Simulation summary

r2SCAN+rVV10 predicts that non-polar orthorhombic (Pbcn) HfO2 with Sr on 3.12% of the cation sites and Nb on 6.25% of the cation sites (stress-free, one quasi-random Hf29Nb2SrO64 cell) has an effective coordination number around Nb of 5.5, an average bond length of Nb of 1.987 angstrom, an effective coordination number around Hf of 5.8, an average bond length of Hf of 2.080 angstrom, an effective coordination number around Sr of 6.0 and an average bond length of Sr of 2.382 angstrom.